Crystal & Space group & Method & Result \\
\hline
PbHf0.25Ge0.75O3/NaSbO3 on LSAT(001) & - & a dielectric-dependent hybrid + spin-orbit coupling & hole barrier from the first layer into the second 1.70 eV; theoretical first layer's gap 3.13 eV; theoretical second layer's gap 3.63 eV \\
P6$_{3}$/mmc Ti$_{2}$AlN(0001)/4H SiC(0001)A interface, fit 2 & - & r2SCAN+rVV10 & shortest distance across 2.19 Å \\
InSn$_{2}$ON$_{3}$ & R-3m, No. 166 & r²SCAN & net moment 0.00 μB per atom \\
ThCuSn & P6$_{3}$/mmc, No. 194 & r2SCAN+rVV10 & shear modulus 44 GPa; Young's modulus 116 GPa \\